First-principles data

aqueous cleavage of the Si-Si bond of Si(SiH3)(CH3)(OH)-SiH3 (a cluster model of silicon with carbon) by water, 3 further explicit waters, in pure water, direct path with no adduct; ωB97M-V/SMD//B3LYP-D4 (remark: this method missed its lab check); reactant complex (RC) electronic energy relative to infinitely separated reactants -31.8 kJ/mol; electronic energy of the first transition state relative to the separated reactants (Si-O forms, Si-Si breaks and H transfer) 56.5 kJ/mol; electronic energy of the intermediate (bond cleaved, new group on the center) relative to the separated reactants 36.5 kJ/mol; electronic energy of the second saddle point (2 H transferred) relative to the separated-reactant asymptote 46.4 kJ/mol; electronic energy change from the isolated reactants to the product complex -129.3 kJ/mol
GaN [P6_3mc], wurtzite structure, in uniaxial strain normal to (11-20), lateral lattice held; r2SCAN; deformation energy ΔE at 18% strain in tension 302.9 meV per atom; deformation energy ΔE at 21% strain in tension 387.2 meV per atom; deformation energy ΔE at 24% strain in tension 474.2 meV per atom; deformation energy ΔE at 27% strain in tension 561.8 meV per atom; deformation energy ΔE at 30% strain in tension 647.8 meV per atom
NiCp adsorbed on Al/Ni-terminated NiAl(110) precovered with 12.2 Al per nm², 1.64 nm² cell; r²SCAN+rVV10//rev-vdW-DF2 (remark: the same calculation in rev-vdW-DF2 missed its lab check on clean surfaces; the clean surface's cell may differ in width; it binds differently on the clean surface); ΔE_ads relative to the clean surface (positive = weaker adsorption) -1.18 eV
Langmuir–Hinshelwood step Cl* + Si2H6* → SiH3SiH2* + HCl* over silicon-terminated C49-TiSi2(021) (a < c < b cell); harmonic transition-state theory on r²SCAN+rVV10//rev-vdW-DF2 (remark: the same calculation in rev-vdW-DF2 missed its lab check on barriers; DFT didn't follow the whole path); log10 of the forward rate coefficient in s⁻¹ per surface site at 200 °C, for unit coverages of the reactants 3.9; log10 of the forward rate coefficient in s⁻¹ per surface site at 300 °C, for unit coverages of the reactants 5.4; log10 of the forward rate coefficient in s⁻¹ per surface site at 400 °C, for unit coverages of the reactants 6.5; log10(k_rev/s⁻¹) at 300 °C, per site at unit coverages 9.6
isolated neutral Y–Mo diatomic system, lowest electronic state found, the interaction energy over the bare nuclei's repulsion; scalar-relativistic r²SCAN (remark: not checked against measurements); screening function χ at an internuclear separation of 0.3 Å 0.127; screening function χ at an internuclear separation of 0.35 Å 0.0997; screening function χ at an internuclear separation of 0.4 Å 0.0810; screening function χ at an internuclear separation of 0.45 Å 0.0647; screening function χ at an internuclear separation of 0.5 Å 0.0514; screening function χ at an internuclear separation of 0.6 Å 0.0341
Pb-substituted m-phase Hf0.5Zr0.5O2 (P21/c) with a Pb cation fraction of 9.38% and a compensating O-vacancy fraction of 4.69%, stress-free, one quasi-random Zr15Hf14Pb3O61 cell; PBEsol (remark: not checked against measurements); total energy difference with respect to the polar Pca2_1 polymorph -14.8 meV per formula unit
H at an interstitial site near the interface between (1-100)-oriented 4H-SiC and its SiO2 overlayer, 2.0 Å into the 4H-SiC from interface 1, bonded to 1 C + 1 Si at charge +1, bonded to 1 C at charge -1; HSE06 (remark: one site in one model; this method missed its lab check; includes rebonding); total mass-weighted displacement, +1/-1 6.1 amu^½ Å
RbTe6 [C2/c], r2SCAN structure, axes b < a < c; PBEsol + Boltzmann transport with a constant mean free path (remark: not checked against measurements; without dispersion, so weakly bound layers or chains may lie too far apart); three-axis-averaged transverse orbital Δρ/ρ(0) at Bℓ = 100 T nm (ℓ the mean free path) 2.6 %; three-axis-averaged transverse orbital Δρ/ρ(0) at Bℓ = 1000 T nm (ℓ the mean free path) 130 %; orbital Δρ∥/ρ0 averaged over three axes at Bℓ = 100 T·nm 1.4 %; orbital Δρ∥/ρ0 averaged over three axes at Bℓ = 1000 T·nm 53 %